Simulation summary

Compound; Space group; System; Theory; Substitution energy [eV]
orthorhombic potassium cadmium trichloride (KCdCl3); #74; S dopant on a Cl site (4-fold site), 1 in 18; r2SCAN; 2.8